Compound, Symmetry, System, Functional, Result
monoclinic CoAl4B2O10(001) surface, #14, O termination above O and Al, r²SCAN+U, outward relaxation of surface O atoms relative to the slab center 0.04 Å
tetragonal ordered W0.25Mo0.75(100) surface, #123, "2 Mo termination above WMo and, on the other side, WMo termination above 2 Mo", r²SCAN, mean surface excess energy per unit area 3.73 J m⁻²; mean direction-averaged surface stress (tensile positive) 2.6 N/m
rhombohedral CoCl2, #166, -, r²SCAN+U+rVV10, monolayer total magnetic moment 3 μB per formula unit; monolayer thickness t (top to bottom atomic plane) 2.66 Å; lattice strain on going from bulk to free-standing monolayer 0.0 %; interlayer d-spacing of the bulk 5.72 Å; distance of closest approach between atoms of different layers 3.69 Å
chalcopyrite TlCuS2(101) surface, -, half a layer of S termination above Cu, r²SCAN, workfunction 5.62 eV